First-principles data

In6Cd3Hf2La in #12 by PBEsol → density of states within about 0.4 eV of the Fermi energy 0.387 states/eV per atom, VRH shear modulus G 42.22 GPa, isotropic Young's modulus in the Voigt–Reuss–Hill (VRH) scheme 107.4 GPa, Poisson's ratio (Hill) 0.272, isotropic aggregate V_P 3.775 km/s, transverse sound velocity v_t of the polycrystalline aggregate 2.114 km/s
Y3PS2 in P-3m1 by LDA → density of states within about 0.4 eV of the Fermi energy 0.375 states/eV per atom